Calculated properties

When O_i defect in amorphous In-Ga-Zn oxide, cation ratio In:Ga:Zn = 4:1:1 is calculated with HSE06 (remark: a learned potential made the glass; not checked against measurements, and a related check on crystals missed), the standard deviation of the (0/-2) charge transition level over sites is 0.19 eV and the σ[ε(0/-2) − EV] over sites is 0.19 eV.